Computed values

Compound	Space group	Method	Electronic permittivity by r2SCAN
Mg2H(BH4)3	Cc	r2SCAN	2.16
BaPbTiO4	P21	r2SCAN	4.18